First-principles data

trigonal NiAgCu₂Al₆ (#156)
functional: DFT-HSE06
density of states N(E) averaged over approximately E_F ± 0.4 eV: 0.219 states/eV per atom

1T-titanium(IV) telluride, zirconium atom occupying a titanium lattice site (Zr_Ti), 1 out of 9
functional: HSE06+D3(BJ)
density of states N(E) averaged over approximately E_F ± 0.4 eV: 0.309 states/eV per atom

tetragonal ZrIr₅P (#123)
functional: PBEsol+SOC
density of states N(E) averaged over approximately E_F ± 0.4 eV: 0.610 states/eV per atom

tetragonal Zr₅Te₄ (#87), rhenium atom occupying a zirconium lattice site (Re_Zr) (12-fold site), 1 out of 15
functional: AM05
density of states N(E) averaged over approximately E_F ± 0.4 eV: 0.637 states/eV per atom

Heusler MnCo2Si (Fm-3m), As substituting for Si, 1 in 8
functional: DFT (LDA)
density of states N(E) averaged over approximately E_F ± 0.4 eV: 0.556 states/eV per atom
spin polarization near the Fermi level: 10.15 %
maximum spin magnetic moment on a single atom: 2.885 μ_B

hexagonal CaAl₂Si₂ (#194)
functional: DFT-r2SCAN
density of states N(E) averaged over approximately E_F ± 0.4 eV: 0.145 states/eV per atom

tetragonal Ta₃Mo₅ (#123), neutral tantalum monovacancy (V_Ta) (site 2 of 2), 32-site supercell
functional: TASK
density of states N(E) averaged over approximately E_F ± 0.4 eV: 0.637 states/eV per atom

monoclinic Ca₂LaAl₉ (#12), neutral native lanthanum interstitial (Laᵢ), 36-site supercell
functional: GAM
density of states N(E) averaged over approximately E_F ± 0.4 eV: 0.477 states/eV per atom

hexagonal Ta₃NbC₂N₂ (#187), neutral tantalum antisite on the niobium site (Ta_Nb), 32-site supercell
functional: DFT-PBEsol
density of states N(E) averaged over approximately E_F ± 0.4 eV: 0.496 states/eV per atom

orthorhombic InAlBSb₃ (#44)
functional: HISS
density of states N(E) averaged over approximately E_F ± 0.4 eV: 0.013 states/eV per atom

cubic TiNbMo₂ (#216), neutral niobium antisite on the titanium site (Nb_Ti), 32-site supercell
functional: DFT-r2SCAN
density of states N(E) averaged over approximately E_F ± 0.4 eV: 1.014 states/eV per atom

Ti2Co (Fd-3m), Sc substituting for Ti (6-fold site), 1 in 16
functional: r2SCAN+SOC
remark: doubtful: the average over energy may be far from the value at the Fermi level itself, and can even change the other way
density of states N(E) averaged over approximately E_F ± 0.4 eV: 1.032 states/eV per atom